Relaxed structures from a DFT study of Pb on Ge's site at the 90° Shockley partial in Ge (Fd-3m)

They can include metastable forms and reference structures, such as a clean host or a free molecule. Learned potentials proposed many of the starting structures, and made any amorphous part.

The defect in the dipole's cell (Ge575Pb, charge -2), relaxed in r2SCAN:
576
Lattice="19.6782 -19.7375 0.0104 21.9969 19.7375 -0.0297 0 0 16.0607" pbc="T T T"
Ge 20.518 -16.856 0.017
Ge 22.797 -16.018 0.014
Ge 15.739 -13.562 0.018
Ge 22.7 -13.56 0.013
Ge 18.057 -12.735 0.02
Ge 24.977 -12.692 0.009
Ge 18.025 -10.266 0.015
Ge 24.949 -10.25 0.007
Ge 20.346 -9.449 0.012
Ge 20.373 -6.986 0.012
Ge 27.268 -6.993 -0.001
Ge 15.729 -6.152 0.005
Ge 22.696 -6.163 0.009
Ge 29.575 -6.191 0.021
Ge 8.612 -6.137 0.003
Ge 15.83 -3.683 0.004
Ge 22.799 -3.702 0.009
Ge 29.609 -3.745 0.032
Ge 3.829 -2.877 0.012
Ge 18.202 -2.876 0.005
Ge 25.129 -2.879 0
Ge 18.521 -0.424 0.007
Ge 1.135 0.414 0.029
Ge 20.853 0.42 -0.011
Ge 21.15 2.871 -0.005
Ge 14.36 3.02 0.011
Ge 30.57 3.583 0.019
Ge 23.494 3.702 -0.005
Ge 37.881 3.709 -0.022
Ge 16.662 3.766 -0.001
Ge 30.648 6.091 0.016
Ge 16.723 6.201 0.002
Ge 23.611 6.163 -0.008
Ge 19.029 7.006 -0.006
Ge 25.953 6.974 -0.004
Ge 25.985 9.444 -0.01
Ge 12.161 9.459 -0.014
Ge 19.049 9.453 -0.003
Ge 14.46 10.256 0.022
Ge 21.353 10.279 -0.013
Ge 28.316 10.265 0.003
Ge 21.318 12.735 -0.016
Ge 28.291 12.742 -0.015
Ge 16.721 13.51 -0.016
Ge 23.622 13.563 -0.019
Ge 23.525 16.024 -0.019
Ge 18.905 16.819 -0.019
Ge 3.5 -0.414 0.076
Ge 7.952 0.454 0.064
Ge 14.434 12.688 0.059
Ge 31.922 -2.978 0.163
Ge 13.927 0.642 0.269
Ge 32.485 -0.634 0.698
Ge 11.606 0.65 1.296
Ge 34.807 -0.605 1.731
Ge 11.046 3.002 1.835
Ge 12.195 -6.077 1.946
Ge 12.235 -3.575 1.867
Ge 24.333 0.407 1.94
Ge 8.72 7.071 1.936
Ge 17.059 -16.864 2.027
Ge 19.35 -16.019 2.027
Ge 19.237 -13.56 2.023
Ge 26.129 -13.524 2
Ge 14.525 -12.753 2.027
Ge 21.539 -12.734 2.019
Ge 14.52 -10.268 2.013
Ge 21.502 -10.278 2.016
Ge 28.38 -10.246 1.983
Ge 30.693 -9.491 2.002
Ge 9.838 -9.427 2.025
Ge 16.853 -9.442 2.025
Ge 23.804 -9.443 2.017
Ge 30.685 -7.072 2.012
Ge 16.881 -6.968 2.024
Ge 23.826 -6.994 2.016
Ge 9.843 -6.921 2.007
Ge 19.223 -6.16 2.022
Ge 26.134 -6.179 2.008
Ge 5.033 -3.687 2.025
Ge 19.327 -3.696 2.023
Ge 26.217 -3.731 2.01
Ge 35.223 -3.004 2.013
Ge 21.673 -2.872 2.014
Ge 28.525 -2.936 2.048
Ge 7.353 -2.824 2.037
Ge 14.675 -2.811 1.992
Ge 28.76 -0.486 1.965
Ge 21.964 -0.418 1.99
Ge 17.493 0.427 2.038
Ge 39.373 0.409 1.989
Ge 4.276 2.888 2.013
Ge 17.721 2.883 2.01
Ge 24.651 2.859 1.99
Pb 34.126 3.493 1.993
Ge 27.043 3.644 1.989
Ge 20.041 3.706 2.007
Ge 6.518 3.771 1.978
Ge 13.274 3.899 1.993
Ge 27.127 6.125 1.993
Ge 20.149 6.163 2.001
Ge 34.16 6.212 1.995
Ge 13.302 6.304 2.007
Ge 29.486 6.926 2.039
Ge 15.611 7.036 2.011
Ge 22.468 6.994 2
Ge 29.509 9.431 2.008
Ge 15.613 9.462 2.024
Ge 22.502 9.456 1.998
Ge 17.906 10.281 2.004
Ge 24.823 10.279 1.996
Ge 17.867 12.723 2.004
Ge 24.798 12.746 1.992
Ge 20.157 13.549 1.996
Ge 27.117 13.582 1.995
Ge 20.058 15.997 1.99
Ge 22.334 16.845 1.988
Ge 22.023 19.307 2
Ge 32.973 -6.276 2.105
Ge 15.182 -0.383 2.079
Ge 4.676 0.437 2.082
Ge 31.499 2.697 2.122
Ge 32.959 -3.852 2.169
Ge 7.088 -0.353 2.188
Ge 31.036 0.299 2.421
Ge 11.75 -0.357 3.599
Ge 11.128 -2.761 3.906
Ge 38.2 -0.459 3.947
Ge 35.799 0.323 3.863
Ge 9.893 3.857 3.857
Ge 9.876 6.279 3.919
Ge 20.525 -16.851 4.034
Ge 22.802 -16.01 4.031
Ge 15.731 -13.58 4.029
Ge 22.695 -13.56 4.026
Ge 18.052 -12.748 4.029
Ge 24.981 -12.727 4.019
Ge 10.999 -10.273 4.042
Ge 18.024 -10.28 4.026
Ge 24.94 -10.284 4.019
Ge 20.345 -9.46 4.025
Ge 27.232 -9.466 4
Ge 13.336 -9.421 4.016
Ge 20.374 -6.998 4.023
Ge 27.232 -7.04 4.013
Ge 13.352 -6.918 3.985
Ge 29.542 -6.309 4.017
Ge 22.692 -6.167 4.023
Ge 8.678 -6.052 4.026
Ge 15.713 -6.125 4.031
Ge 29.566 -3.905 4.033
Ge 36.335 -3.771 4.044
Ge 22.793 -3.711 4.018
Ge 15.788 -3.644 4.035
Ge 8.67 -3.533 4.013
Ge 3.801 -2.885 4.024
Ge 18.182 -2.861 4.034
Ge 25.113 -2.889 4.015
Ge 3.481 -0.421 4.03
Ge 25.336 -0.432 3.989
Ge 1.154 0.424 4.01
Ge 20.87 0.415 4.035
Ge 27.646 0.375 3.95
Ge 14.3 2.911 3.974
Ge 21.163 2.869 4.01
Ge 7.629 3.017 4.011
Ge 16.61 3.716 4.013
Ge 23.509 3.697 4.002
Ge 37.862 3.687 4.019
Ge 16.704 6.168 4.015
Ge 23.622 6.163 4.001
Ge 19.013 6.986 4.007
Ge 25.966 6.977 4
Ge 32.99 6.969 4.033
Ge 12.163 7.074 4.012
Ge 19.04 9.436 4.006
Ge 12.154 9.492 4.021
Ge 26.004 9.457 3.997
Ge 14.468 10.246 4.04
Ge 21.343 10.27 4.007
Ge 28.34 10.295 4.01
Ge 21.31 12.726 4.004
Ge 28.338 12.79 3.995
Ge 16.72 13.524 4.022
Ge 23.612 13.553 3.999
Ge 23.506 16.011 3.995
Ge 18.91 16.833 4.001
Ge 18.5 -0.41 4.085
Ge 14.039 0.452 4.056
Ge 28.125 2.809 4.051
Ge 35.59 2.774 4.116
Ge 30.645 6.083 4.075
Ge 14.45 12.667 4.077
Ge 31.797 -3.008 4.192
Ge 30.55 3.576 4.187
Ge 8.056 0.628 4.293
Ge 31.225 -0.662 4.735
Ge 10.367 0.641 5.332
Ge 28.906 -0.649 5.76
Ge 10.929 2.982 5.862
Ge 19.231 -13.566 6.041
Ge 26.126 -13.51 6.04
Ge 14.557 -12.741 6.039
Ge 21.534 -12.74 6.037
Ge 14.528 -10.263 6.019
Ge 21.495 -10.284 6.036
Ge 28.385 -10.259 6.002
Ge 23.797 -9.457 6.027
Ge 30.684 -9.462 6.039
Ge 9.831 -9.422 6.047
Ge 16.86 -9.446 6.032
Ge 16.888 -6.976 6.027
Ge 23.814 -7.01 6.03
Ge 30.677 -7.043 6.049
Ge 9.84 -6.922 6.034
Ge 19.229 -6.166 6.031
Ge 26.119 -6.206 6.022
Ge 12.191 -6.083 6.01
Ge 26.176 -3.77 6.026
Ge 5.018 -3.708 6.018
Ge 19.338 -3.706 6.028
Ge 12.219 -3.583 5.977
Ge 28.479 -3.027 6.015
Ge 21.683 -2.875 6.03
Ge 35.169 -2.938 6.038
Ge 7.319 -2.821 6.011
Ge 34.893 -0.478 5.966
Ge 21.979 -0.425 6.037
Ge 24.309 0.42 6.02
Ge 39.365 0.409 5.95
Ge 4.279 2.898 6.027
Ge 17.705 2.874 6.023
Ge 24.618 2.873 6.026
Ge 13.238 3.745 5.991
Ge 20.035 3.698 6.015
Ge 26.982 3.684 6.033
Ge 6.527 3.793 6.039
Ge 34.235 6.142 6.017
Ge 13.271 6.189 6.002
Ge 20.145 6.159 6.014
Ge 27.111 6.153 6.019
Ge 8.735 7.048 5.955
Ge 15.577 6.992 6.024
Ge 22.469 6.983 6.011
Ge 15.596 9.431 6.043
Ge 22.502 9.445 6.01
Ge 29.498 9.453 6.025
Ge 17.897 10.248 6.015
Ge 24.823 10.265 6.008
Ge 17.871 12.69 6.013
Ge 24.793 12.732 6.002
Ge 20.152 13.552 6.012
Ge 27.109 13.564 6.002
Ge 20.062 16.008 6.013
Ge 22.342 16.85 6.006
Ge 22.048 19.317 5.984
Ge 17.06 -16.861 6.053
Ge 19.353 -16.026 6.051
Ge 32.976 -6.272 6.092
Ge 14.63 -2.812 6.068
Ge 6.809 -0.383 6.121
Ge 4.506 0.432 6.063
Ge 17.32 0.43 6.094
Ge 31.999 2.793 6.139
Ge 34.331 3.66 6.067
Ge 29.467 6.963 6.053
Ge 32.949 -3.853 6.151
Ge 14.895 -0.345 6.196
Ge 32.619 0.381 6.44
Ge 10.228 -0.387 7.607
Ge 10.85 -2.797 7.911
Ge 27.941 0.343 7.861
Ge 36.039 0.379 7.93
Ge 9.896 3.844 7.904
Ge 22.805 -16.016 8.048
Ge 22.701 -13.559 8.043
Ge 24.978 -12.691 8.04
Ge 11.008 -10.293 8.045
Ge 18.022 -10.27 8.046
Ge 24.95 -10.25 8.038
Ge 13.344 -9.451 8.029
Ge 20.344 -9.45 8.044
Ge 27.25 -9.432 8.011
Ge 13.374 -6.963 8.001
Ge 20.373 -6.987 8.043
Ge 27.267 -6.993 8.03
Ge 15.728 -6.155 8.036
Ge 22.697 -6.163 8.04
Ge 8.611 -6.133 8.038
Ge 36.325 -3.804 8.017
Ge 8.526 -3.659 8.022
Ge 15.829 -3.686 8.035
Ge 22.802 -3.702 8.04
Ge 3.83 -2.877 8.044
Ge 18.201 -2.877 8.037
Ge 25.132 -2.878 8.032
Ge 18.52 -0.426 8.039
Ge 25.516 -0.434 7.962
Ge 38.345 -0.436 7.988
Ge 20.851 0.419 8.021
Ge 28.209 2.811 7.985
Ge 7.681 2.92 8.02
Ge 21.146 2.87 8.029
Ge 14.359 3.02 8.041
Ge 23.489 3.702 8.032
Ge 37.837 3.702 8.035
Ge 16.66 3.766 8.028
Ge 30.653 6.084 8.043
Ge 16.722 6.202 8.032
Ge 23.611 6.162 8.024
Ge 9.869 6.264 7.962
Ge 33.001 6.936 8.023
Ge 12.167 7.038 8.005
Ge 19.028 7.006 8.023
Ge 25.953 6.975 8.028
Ge 25.984 9.445 8.022
Ge 12.161 9.458 8.016
Ge 19.049 9.453 8.026
Ge 21.352 10.28 8.019
Ge 28.316 10.263 8.035
Ge 21.318 12.736 8.017
Ge 28.291 12.742 8.017
Ge 16.723 13.502 8.015
Ge 23.621 13.563 8.012
Ge 23.525 16.024 8.013
Ge 18.895 16.834 8.015
Ge 20.529 -16.855 8.055
Ge 15.74 -13.569 8.051
Ge 18.056 -12.737 8.051
Ge 29.574 -6.192 8.052
Ge 29.607 -3.747 8.063
Ge 3.502 -0.414 8.109
Ge 1.138 0.414 8.063
Ge 7.953 0.454 8.093
Ge 35.531 2.818 8.061
Ge 30.625 3.582 8.074
Ge 14.46 10.254 8.052
Ge 14.434 12.686 8.089
Ge 31.917 -2.985 8.191
Ge 13.926 0.642 8.299
Ge 32.48 -0.644 8.72
Ge 11.605 0.651 9.326
Ge 34.794 -0.634 9.758
Ge 12.234 -3.576 9.897
Ge 11.045 3.003 9.865
Ge 26.13 -13.524 10.031
Ge 21.542 -12.732 10.05
Ge 14.505 -10.296 10.043
Ge 21.504 -10.275 10.046
Ge 28.38 -10.247 10.014
Ge 30.693 -9.493 10.033
Ge 23.806 -9.44 10.047
Ge 30.683 -7.075 10.042
Ge 23.831 -6.989 10.047
Ge 9.843 -6.925 10.037
Ge 26.14 -6.171 10.039
Ge 12.195 -6.079 9.976
Ge 26.231 -3.719 10.041
Ge 35.219 -3.023 10.041
Ge 21.672 -2.874 10.045
Ge 14.674 -2.812 10.022
Ge 28.803 -0.455 9.998
Ge 21.964 -0.42 10.02
Ge 24.335 0.407 9.971
Ge 39.372 0.416 10.021
Ge 4.285 2.889 10.043
Ge 17.717 2.883 10.041
Ge 24.656 2.859 10.02
Ge 34.175 3.534 10.037
Ge 27.053 3.643 10.019
Ge 20.035 3.707 10.037
Ge 6.525 3.772 10.008
Ge 13.274 3.899 10.023
Ge 27.131 6.125 10.023
Ge 34.166 6.056 10.027
Ge 20.148 6.163 10.032
Ge 13.301 6.304 10.038
Ge 15.611 7.036 10.041
Ge 22.467 6.995 10.03
Ge 8.721 7.07 9.966
Ge 29.509 9.426 10.038
Ge 22.501 9.455 10.029
Ge 17.906 10.277 10.035
Ge 24.821 10.28 10.027
Ge 17.869 12.718 10.034
Ge 24.797 12.747 10.023
Ge 20.154 13.555 10.026
Ge 27.116 13.582 10.025
Ge 20.052 16.006 10.02
Ge 22.331 16.846 10.019
Ge 22.022 19.308 10.031
Ge 17.06 -16.857 10.058
Ge 19.353 -16.016 10.058
Ge 19.24 -13.558 10.054
Ge 14.508 -12.792 10.057
Ge 16.841 -9.46 10.056
Ge 9.839 -9.434 10.055
Ge 16.874 -6.981 10.054
Ge 32.971 -6.281 10.136
Ge 19.218 -6.167 10.053
Ge 5.034 -3.687 10.056
Ge 19.325 -3.701 10.053
Ge 28.541 -2.914 10.08
Ge 7.352 -2.821 10.067
Ge 15.18 -0.384 10.11
Ge 4.679 0.438 10.112
Ge 17.49 0.426 10.068
Ge 31.715 2.758 10.147
Ge 29.493 6.921 10.068
Ge 15.613 9.462 10.055
Ge 32.953 -3.859 10.198
Ge 7.09 -0.35 10.219
Ge 31.094 0.354 10.455
Ge 11.748 -0.357 11.629
Ge 11.127 -2.761 11.935
Ge 35.76 0.348 11.86
Ge 9.894 3.857 11.889
Ge 9.876 6.279 11.95
Ge 24.983 -12.725 12.049
Ge 24.942 -10.283 12.049
Ge 27.234 -9.464 12.03
Ge 13.335 -9.428 12.044
Ge 27.234 -7.038 12.043
Ge 13.351 -6.924 12.014
Ge 29.544 -6.306 12.047
Ge 22.797 -3.71 12.048
Ge 8.669 -3.53 12.041
Ge 25.118 -2.886 12.044
Ge 25.346 -0.43 12.016
Ge 38.177 -0.441 11.97
Ge 1.159 0.424 12.037
Ge 27.658 0.38 11.974
Ge 35.497 2.823 11.993
Ge 14.298 2.911 12.005
Ge 21.159 2.87 12.037
Ge 7.631 3.018 12.044
Ge 16.607 3.716 12.045
Ge 23.505 3.697 12.025
Ge 37.822 3.681 12.026
Ge 16.703 6.168 12.046
Ge 23.622 6.163 12.03
Ge 33.001 6.927 12.046
Ge 19.012 6.986 12.039
Ge 25.966 6.978 12.027
Ge 12.163 7.073 12.043
Ge 19.039 9.436 12.038
Ge 26.002 9.457 12.026
Ge 21.342 10.27 12.037
Ge 28.339 10.293 12.038
Ge 21.31 12.726 12.032
Ge 28.338 12.789 12.025
Ge 23.611 13.554 12.029
Ge 23.506 16.011 12.024
Ge 18.9 16.845 12.029
Ge 20.538 -16.851 12.056
Ge 22.811 -16.008 12.058
Ge 15.733 -13.587 12.056
Ge 22.697 -13.558 12.057
Ge 18.052 -12.751 12.06
Ge 11.007 -10.3 12.057
Ge 18.023 -10.283 12.056
Ge 20.344 -9.46 12.055
Ge 20.374 -6.998 12.053
Ge 22.693 -6.166 12.053
Ge 15.711 -6.128 12.06
Ge 8.677 -6.048 12.051
Ge 29.569 -3.901 12.062
Ge 36.336 -3.781 12.07
Ge 15.787 -3.647 12.064
Ge 3.801 -2.885 12.053
Ge 18.18 -2.863 12.064
Ge 3.484 -0.421 12.059
Ge 18.499 -0.411 12.114
Ge 20.869 0.415 12.063
Ge 14.038 0.452 12.087
Ge 28.165 2.809 12.062
Ge 30.649 6.077 12.108
Ge 12.154 9.491 12.052
Ge 14.467 10.245 12.071
Ge 14.449 12.666 12.108
Ge 16.721 13.516 12.051
Ge 31.799 -3.004 12.222
Ge 30.61 3.573 12.188
Ge 8.057 0.629 12.324
Ge 31.236 -0.651 12.761
Ge 10.367 0.641 13.364
Ge 28.912 -0.645 13.786
Ge 10.929 2.982 13.895
Ge 14.528 -10.262 14.048
Ge 28.385 -10.259 14.032
Ge 12.191 -6.084 14.037
Ge 5.018 -3.708 14.048
Ge 12.219 -3.583 14.006
Ge 28.482 -3.023 14.044
Ge 7.319 -2.821 14.041
Ge 34.89 -0.482 13.974
Ge 24.31 0.42 14.044
Ge 39.365 0.408 13.971
Ge 24.62 2.873 14.042
Ge 13.237 3.745 14.023
Ge 20.035 3.698 14.044
Ge 26.985 3.684 14.035
Ge 34.331 3.661 14.025
Ge 13.271 6.189 14.033
Ge 20.145 6.159 14.044
Ge 27.111 6.153 14.046
Ge 8.735 7.048 13.986
Ge 22.469 6.983 14.04
Ge 22.502 9.445 14.039
Ge 17.897 10.248 14.048
Ge 24.823 10.265 14.037
Ge 17.871 12.69 14.046
Ge 24.793 12.732 14.032
Ge 20.152 13.551 14.038
Ge 27.109 13.564 14.031
Ge 20.062 16.007 14.034
Ge 22.342 16.85 14.033
Ge 22.049 19.317 14.007
Ge 17.063 -16.862 14.053
Ge 19.355 -16.025 14.059
Ge 19.232 -13.565 14.07
Ge 26.126 -13.51 14.071
Ge 14.558 -12.74 14.064
Ge 21.535 -12.739 14.067
Ge 21.496 -10.283 14.065
Ge 23.798 -9.456 14.057
Ge 30.684 -9.462 14.069
Ge 9.83 -9.421 14.054
Ge 16.861 -9.446 14.062
Ge 16.888 -6.976 14.056
Ge 23.816 -7.008 14.06
Ge 30.677 -7.043 14.079
Ge 9.84 -6.922 14.052
Ge 32.975 -6.271 14.123
Ge 19.229 -6.166 14.06
Ge 26.121 -6.204 14.052
Ge 26.179 -3.768 14.056
Ge 19.338 -3.705 14.058
Ge 21.684 -2.875 14.058
Ge 35.167 -2.941 14.054
Ge 14.629 -2.813 14.097
Ge 21.979 -0.424 14.063
Ge 4.506 0.432 14.093
Ge 17.319 0.43 14.123
Ge 4.28 2.899 14.058
Ge 17.705 2.874 14.053
Ge 6.527 3.793 14.071
Ge 34.236 6.143 14.05
Ge 15.577 6.992 14.055
Ge 29.466 6.963 14.081
Ge 15.596 9.431 14.074
Ge 29.498 9.453 14.052
Ge 32.947 -3.851 14.181
Ge 6.809 -0.383 14.152
Ge 14.894 -0.345 14.225
Ge 32.001 2.795 14.177
Ge 32.622 0.383 14.477
Ge 10.228 -0.387 15.639
Ge 10.85 -2.798 15.941
Ge 27.931 0.339 15.886
Ge 36.069 0.337 15.925
Ge 35.631 2.765 15.93
Ge 9.895 3.844 15.936
Ge 27.25 -9.432 16.041
Ge 13.375 -6.958 16.03
Ge 36.324 -3.792 16.045
Ge 38.367 -0.457 16.011
Ge 25.509 -0.435 15.989
Ge 28.173 2.812 15.998
Ge 9.869 6.265 15.993
Ge 12.167 7.038 16.036
Ge 32.988 6.98 16.036
Ge 10.999 -10.264 16.059
Ge 13.345 -9.444 16.057
Ge 8.526 -3.661 16.051
Ge 7.678 2.92 16.052
